Crystal & Space group & System & Theory & Remark & Result \\
\hline
PtNiGeSi & Pmn21 & +3% uniaxial strain along [010], other dimensions held & GGA-PBE & - & near-Fermi-level density of states (DOS, window half-width ≈ 0.2 eV) 0.318 states/eV per atom; E_strain 7.832 meV/atom; stress along the uniaxial loading direction (positive for tension) 5.791 GPa \\
κ-AlFe3C & - & - & DFT-LDA & - & near-Fermi-level density of states (DOS, window half-width ≈ 0.2 eV) 1.178 states/eV per atom; spin polarisation near the Fermi level -43.26 %; maximum spin magnetic moment on a single atom 0.471 μB \\
NiCo5Ti4 & P4/mmm & - & GGA-PBEsol & doubtful & near-Fermi-level density of states (DOS, window half-width ≈ 0.2 eV) 1.145 states/eV per atom; maximum spin magnetic moment on a single atom 0.954 μB \\
NiIrPt2Si4 & Pm & - & AM05 & - & near-Fermi-level density of states (DOS, window half-width ≈ 0.2 eV) 0.253 states/eV per atom \\
Pb2Si3C3Sn2 & R3m & on the lattice of Ge2Si3C3Sn2 & GGA-PBE & - & near-Fermi-level density of states (DOS, window half-width ≈ 0.2 eV) 0.225 states/eV per atom \\
Pd3Pt3Fe2 & P4mm & under biaxial strain of -2.25% in the (001) plane, other dimensions fixed & GGA-PBE & - & near-Fermi-level density of states (DOS, window half-width ≈ 0.2 eV) 1.030 states/eV per atom; spin polarisation near the Fermi level -40.02 %; maximum spin magnetic moment on a single atom 3.222 μB; E_strain 21.97 meV/atom; mean biaxial stress (tension positive) -11.07 GPa \\
Ti2Ni & Fm-3m & - & optB86b-vdW & - & near-Fermi-level density of states (DOS, window half-width ≈ 0.2 eV) 1.823 states/eV per atom; average band velocity magnitude at EF 1.923 10⁵ m/s \\
TaP & P-6m2 & on the lattice of MoP & GGA-PBE & - & near-Fermi-level density of states (DOS, window half-width ≈ 0.2 eV) 0.152 states/eV per atom; average band velocity magnitude at EF 4.573 10⁵ m/s \\